First-principles data

r²SCAN+rVV10 shifted to the HSE06 gap run on InAl3Sb4 [P-43m] finished: long-wavelength index of refraction = 3.24, ε_∞ = 10.5, real part of the complex refractive index at 589 nm = 3.92, direct absorption onset at α = 1 μm⁻¹ = 1.89 eV, calculated E_onset − E_g = 0.39 eV, direct absorption onset at α = 10 μm⁻¹ = 2.53 eV